First-principles data

crystal  space group  system  theory  theoretical band gap [eV]
hexagonal NbNaO2  P6_3/mmc, hexagonal  -  PBE0@PBE  2.8
MoSeTe  Pmma  sheet, 1 layer  HSE06@PBE  1.7